First-principles data

Crystal; Space group; Functional; Enthalpy of formation [eV per atom]
Al4 In1 Rh5; P4/mmm; DFT (r2SCAN); -1.03
Bi1 Cr8 O48 Sc7 Te8; P-1; r2SCAN+U; -2.24
Ag2 Ba2 Te3; C2/m; SCAN; -1.18
Sc8PtIn23; P4/mmm; DFT (r2SCAN); -0.43
Zn2Sn2As3N; C2; DFT (r2SCAN); -0.13
CaYAlO4; I4mm; DFT (r2SCAN); -3.51
C2 Pr2 W1; P4_2/mnm; DFT (r2SCAN); -0.25
Sc3 Tl1; Pm-3m; DFT (r2SCAN); -0.28